First-principles data

| Crystal | Space group | Functional | Wavelength (dip in reflectance) [nm] | Reflectance (dip in reflectance) [%] |
|---|---|---|---|---|
| Ba8In3 | No. 221 | r²SCAN | 410 | 30 |